formula	symmetry	system	functional	remark	result
an isolated pair of neutral H and In atoms	-	lowest electronic state found, head-on collision, by centre-of-mass energy	scalar-relativistic MP2	not checked against measurements	turning-point distance for a collision energy of 1 eV 1.235 angstrom; turning-point distance for a collision energy of 3 eV 1.146 angstrom; turning-point distance for a collision energy of 10 eV 0.969 angstrom; turning-point distance for a collision energy of 30 eV 0.752 angstrom; turning-point distance for a collision energy of 100 eV 0.521 angstrom; turning-point distance for a collision energy of 300 eV 0.3526 angstrom
chlorine-passivated silicon (001) surface with 2×1 periodicity	-	reaction Si2H6(g) + Cl* → SiH3* + SiH3Cl(g) (exchange with a surface group; the two bonds swap partners) at a surface Ge atom next to Ge, 2.36 nm² cell	rev-vdW-DF2//r²SCAN+rVV10	not checked against measurements	pre-reaction adsorption energy, negative when bound -0.21 eV; E_rxn (separated products vs. separated reactants) -0.68 eV; energy change from separated reactants to products still adsorbed on the surface -0.50 eV
amorphous InZnO_x (In/Zn = 1/1)	-	Zn atom (bonded to 4 O; 3.41 Å from the defect) at an O vacancy (charge +2; the missing O was bonded to 3 In and 1 Zn; nearest metals Zn at 2.1 Å, In at 2.2 Å, In at 2.5 Å, In at 2.7 Å and Zn at 3.4 Å)	LAK on r²SCAN geometries	such values missed their lab check; a learned potential made the glass	QCC C_Q for Zn-67 15.3 MHz
the reaction Ru(cod)(CO)3(g) + 2 chd(g) → Ru(s) + 10/3 C6H6(g) + 3 CO(g) + 4 H2(g)	-	chd: 1,3-cyclohexadiene, cod: 1,5-cyclooctadiene	RPBE//rev-vdW-DF2	this method missed its lab check, putting depositions too far uphill	electronic energy of reaction 1.52 eV; Gibbs free energy change at 200 °C for gaseous reactants and products each at 1 bar -4.20 eV; Gibbs free energy change at 300 °C for gaseous reactants and products each at 1 bar -5.17 eV; Gibbs free energy change at 400 °C for gaseous reactants and products each at 1 bar -6.15 eV
ZnInGaO4	R3m	Sn on Zn's site, ordered model, charge +2	r2SCAN	-	radial distance R of the 3 nearest O atoms from Sn 1.99 angstrom; radial force constant k_r between Sn and each of its 3 nearest O neighbours 14.7 eV/Å²; Sn–O distance (4th nearest O atom) 1.99 angstrom; Sn–O stretching force constant for the 4th nearest O atom 13.4 eV/Å²; Sn–O distance (5th nearest O atom) 2.27 angstrom; Sn–O stretching force constant for the 5th nearest O atom 1.1 eV/Å²
a-SiO₂ with an OH site density of 4.1 sites/nm²	-	(1-ethyl-1,4-cyclohexadiene)(ethylbenzene)ruthenium adsorbed, 1.45 nm² cell, gas at 10 Pa	transition-state theory on optB88-vdW//r²SCAN+rVV10	not checked against measurements; one patch of a glass that a learned potential made; the reference surface relaxed to a lower form; the slab has a lower form	log10 of the fractional coverage of physisorbed or chemisorbed intact molecules in equilibrium with the gas at 250 °C, not counting reactions -1.2
Ag(111) (clean surface)	-	ordered monolayer of the thiol C12H26S (R-SH → RS* + ½ H2, R = dodecyl), 4.63 molecules per nm², 1 per cell	rev-vdW-DF2	without the metal adatoms that real thiolates bind	gauche defect count of the molecular tails 0 per cell; average number of molecule–surface bonds 2 per molecule; average S(molecule)–Ag(surface) bond distance 2.52 angstrom
KAu5	P6/mmm	r2SCAN structure	HSE06 + Boltzmann transport with a constant mean free path	not checked against measurements	transverse orbital magnetoresistance Δρ/ρ at Bλ = 100 T nm (averaged over three axes) 2.2 %; transverse orbital magnetoresistance Δρ/ρ at Bλ = 1000 T nm (averaged over three axes) 48 %; orbital Δρ/ρ (B ∥ I, three-axis average, Bℓ = 100 T nm) 1.1 %; orbital Δρ/ρ (B ∥ I, three-axis average, Bℓ = 1000 T nm) 19 %
e + SbOBr → Br + SbO+ + 2e (dissociative ionization, gas phase)	-	-	PBE0-D3(BJ)//ωB97X-D3(BJ)	not checked against measurements	thermochemical reaction threshold ΔE(0 K) 11.11 eV
bare W(110)	-	reaction [C5H7O2]* + Ru(EtCp)2 → EtCp* + [C5H7O2]Ru(EtCp)* (Ru(EtCp)2 = bis(ethylcyclopentadienyl)ruthenium) at a full inhibitor layer of acetylacetone (enol) (bound by Hacac → C5H7O2* + ½ H2; 2.7 per nm²), 1.48 nm² cell, gas at 10 Pa	transition-state theory on rev-vdW-DF2//r²SCAN+rVV10	not checked against measurements; from a constrained structure, not a true saddle; the final products' energy is unknown; with estimated vibrations	log10 of the net rate per site in s⁻¹ at 150 °C, ignoring competing reactions -56.2; log10 of the net rate per site in s⁻¹ at 250 °C, ignoring competing reactions -45.8; log10 of the net rate per site in s⁻¹ at 350 °C, ignoring competing reactions -38.7
loss of H⁺ and H₂O from [Cu(C₂H₇NO)(H₂O)₂]⁺ to give [Cu(C₂H₇NO)(OH)] in water	-	ligand, in any protonation state: ethanolamine	DLPNO-CCSD(T)/CBS//B3LYP-D4 plus ωB97M-V/SMD solvation with no outer waters and a literature proton hydration energy	the same calculation in ωB97M-V/SMD missed its lab check; the method's mean absolute error on like measurements is 4.4 log units	acidity constant pK_a at 25 °C 4.7
the reaction ring-C6* → chain-C6* on Rh(111)	-	chain-C6: a chain of bare carbon atoms, ring-C6: a ring of bare carbon atoms	harmonic transition-state theory on RPBE//rev-vdW-DF2	-	log10 of the forward rate constant in s⁻¹ at 200 °C 1.9; log10 of the forward rate constant in s⁻¹ at 300 °C 4.0; log10 of the forward rate constant in s⁻¹ at 400 °C 5.5; log10 k_b(300 °C) in s⁻¹, backward reaction -2.5
gaseous In(MeCp)Me2⁺	-	doublet, cation of: dimethyl(methylcyclopentadienyl)indium	ωB97X-D3(BJ)	-	smallest indium–carbon internuclear separation (central atom to ligand) 2.100 angstrom; longest In–C distance from the central atom to a ligand 3.124 angstrom; θ(C–In–C) 154 degrees; smallest C-In-MeCp angle 95 degrees; largest C-In-MeCp angle 111 degrees
reaction Co(tmeda)Cl2(g) + 3 SiH2Cl2(g) → CoSi2(s) + tmeda(g) + SiCl2(g) + 6 HCl(g)	-	tmeda: tetramethylethylenediamine	RPBE//rev-vdW-DF2	this method missed its lab check, putting depositions too far uphill	electronic energy of reaction 3.43 eV; Gibbs free energy change at 200 °C for gaseous reactants and products each at 1 bar 0.77 eV; Gibbs free energy change at 300 °C for gaseous reactants and products each at 1 bar 0.27 eV; Gibbs free energy change at 400 °C for gaseous reactants and products each at 1 bar -0.24 eV
dissociative attachment (e + TaBr → Ta⁻ + Br, gas phase)	-	-	B2GP-PLYP-D3(BJ)//ωB97X-D3(BJ)	not checked against measurements; includes a large, rough spin-orbit shift; a ground state's spin is unsure; spin-contaminated; an atom's spin-orbit lowering may be too small	thermochemical reaction threshold ΔE(0 K) 3.80 eV
gaseous RhH⁺	-	doublet, cation of: rhodium monohydride	ωB97X-D3(BJ)	-	Hirshfeld charge of the rhodium atom 0.95 e; Hirshfeld charge of the hydrogen atom 0.05 e; Hirshfeld ρ_s(Rh) 1.05; Hirshfeld ρ_s(H) -0.06
amorphous WO3 with 4.1 OH per nm² (a model of tungsten's native oxide)	-	reaction RuCpEt(CO)2 → Ru(C5H5)Et(CO)* + CO (RuCpEt(CO)2 = dicarbonyl(cyclopentadienyl)(ethyl)ruthenium), 1.46 nm² cell	HSE06-D3(BJ)//r²SCAN+rVV10	not checked against measurements; its electronic state is in doubt; may be too low, as electrons probably enter the slab's coarsely sampled conduction band; one patch of a glass that a learned potential made	ΔE_r for forming the adsorbed products from the non-interacting reactants 0.73 eV; reaction energy including product desorption, relative to the separated reactants 0.92 eV; desorption energy of the gaseous by-product 0.20 eV
α-Al2O3	R-3c	Rh on Al's site, net spin 2 μB at charge -2 and 1 μB at charge -3	HSE06	one charge is never the lowest (negative U); such energies were too low in their lab check	vertical photoionization energy for electron emission from charge state -3 3.01 eV; vertical PL energy, valence band hole captured by the defect at q = -3 5.11 eV
sublimation 1/2 Al2(C4H7O3)2(Me)4(s) → AlC6H13O3(g) (C4H7O3 has SMILES COC(=O)C(C)[O-])	-	molecular crystal, space group P21/c, 2 formula units per primitive cell, hypothetical packing copied from the Ga analogue	PBE0-D4//rev-vdW-DF2	the same calculation in rev-vdW-DF2 missed its lab check on differences between like compounds	sublimation energy at 0 K without ZPE 135.1 kJ/mol; Δ_subH at 298 K 128.0 kJ/mol
amorphous In-Ga-Zn oxide (In:Ga:Zn = 3:2:1)	-	O atom (bonded to 2 In, 1 Ga and 1 Zn; 2.64 Å from the defect) at interstitial H (charge +1; as a hydroxyl; nearest metals In at 2.4 Å, In at 2.6 Å, Ga at 2.6 Å, Ga at 2.6 Å and Zn at 2.7 Å)	LAK on r²SCAN geometries	such values missed their lab check; a learned potential made the glass	electric quadrupole coupling constant C_Q of the O-17 nucleus -2.91 MHz
decomposition of surface-bound CH₃N to surface-bound CH₃ and nitrogen adatom on Co(0001)	-	-	r²SCAN+rVV10//rev-vdW-DF2	the same calculation in rev-vdW-DF2 missed its lab check	transition-state energy relative to the adsorbed reactant 1.78 eV
gaseous PI2⁺	-	singlet, cation of: phosphorus diiodide	ωB97X-D3(BJ)	-	r(P-I) (center to ligand) 2.298 angstrom; θ(I–P–I) 106 degrees
ZnSe	F-43m	antiphase boundary on (110), after sliding sideways from the ideal structure, under 2% compressive biaxial strain in the plane	r2SCAN	-	normal displacement across the fault (positive for expansion) 0.142 angstrom
aqueous equilibrium [Fe(H2O)6]³⁺ + C10H12N2O8⁴⁻ ⇌ [Fe(C10H12N2O8)(H2O)]⁻ + 5 H2O	-	ligand, in any protonation state: ethylenediaminetetraacetate	r²SCAN-D4/SMD//B3LYP-D4 with 12 explicit outer waters	the same calculation in ωB97M-V/SMD missed its lab check; the method's mean absolute error on like measurements is 1.9 log units; a ligand is largely a radical, so the oxidation state is only formal	log K for binding at 25 °C 46.9
amorphous In-Zn oxide (In:Zn = 1:3)	-	Zn atom (bonded to 4 O; to 5 O without the defect; 3.72 Å from the defect) at an O vacancy (charge +2; the missing O was bonded to 2 In and 2 Zn; nearest metals In at 2.2 Å, Zn at 2.5 Å, Zn at 2.5 Å, In at 2.7 Å and In at 3.2 Å)	HSE06 on r²SCAN geometries	such values missed their lab check; a learned potential made the glass	QCC C_Q for Zn-67 -13.3 MHz
wurtzite Al₀.₇₅Sc₀.₂₅N with oxygen substituted on 6.25% of anion sites and a compensating cation-vacancy concentration of 2.08% of cation sites	-	(0001) film at -2% biaxial strain, one quasi-random Al35Sc12N45O3 cell	PBEsol	not checked against measurements	unit-cell parameter a 3.163 angstrom; lattice constant c 5.092 angstrom
wurtzite ZnO with 41.7% Be on the cation sublattice	-	stress-free, one quasi-random Zn28Be20O48 cell, single domain	PBEsol	not checked against measurements	stiffness matrix element C11 254 GPa; stiffness matrix element C12 124 GPa; stiffness matrix element C13 112 GPa; stiffness matrix element C33 273 GPa; stiffness matrix element C44 59 GPa
CH3 adsorbed on Al/Ni-terminated NiAl(110) precovered with 8.5 CH3 per nm²	-	0.94 nm² cell	rev-vdW-DF2	-	q_ads (Bader) -0.68 e; Δφ on adsorption 0.00 eV; highest harmonic wavenumber of the adsorbate 3066 cm⁻¹
otherwise clean Si(001)-2x1 strained in plane by +3.0%	-	reaction SiH2Cl* → SiH2* + Cl* (decomposition of an adsorbed fragment; the group's Cl moves to a surface Si atom that is three or more bonds from its site, and its Si atom bonds to a surface Si atom that is two bonds from its site) at the two atoms of one dimer (Si-SiH2Cl and Si-Cl), 2.51 nm² cell	rev-vdW-DF2//r²SCAN+rVV10	r2SCAN+rVV10 missed its lab check on barriers; a bare dimer is flat rather than buckled in some state; on this stretched face a flat dimer may be lower; the path was followed in a higher electronic state	E_a from an intermediate 0.73 eV; overall energy barrier (largest rise from any state to a later one) 0.73 eV
amorphous SiOCN (hydrogen content 11 at.%, cell composition Si₄₀O₄₀N₁₈C₁₀H₁₄)	-	reaction Si-O + HF → Si-F + H-O of one molecule with one Si-O bond, at one 1.62 Å bond picked as typical, with the attacked Si bonded to 3 O and 1 N, and the leaving O to 2 Si at an angle of 120° to the bond, in the product	r²SCAN+rVV10	the glass is a bond-switching model; the attacked bond doesn't fully break	internuclear distance r between the attacked silicon and the leaving oxygen 1.80 angstrom; distance of the molecule's fluorine atom from the attacked silicon atom 1.66 angstrom; F(molecule)–H(transferred) distance 3.24 angstrom; r(leaving O···transferred H) 0.99 angstrom
diamond (C)	-	substitutional lithium	r2SCAN	this charge state isn't settled	nearest-neighbor Li-C distance (charge state 0) 1.75 angstrom; Δr(Li) from the lattice site, q = 0 0.07 angstrom
the reaction H2* + O* → OH* + H* on Si-terminated Mo3Si(110)	-	-	r²SCAN+rVV10//rev-vdW-DF2	not checked against measurements	ΔE_r (each adsorbed species calculated separately) 0.08 eV